Calculated properties

[GGA-PBEsol] Cu3Au-type PtCu3: bulk modulus = 197 GPa
[GGA-PBE] C2 Si1 Ta1 in P3m1, no. 156: lattice constant a = 3.221 Å, lattice constant c = 16.57 Å, density = 7.798 g/cm³, mean distance to the nearest neighbour = 1.969 Å, shortest distance from Ta to its first shell of neighbours = 2.046 Å, longest distance from Ta to its first shell of neighbours = 2.168 Å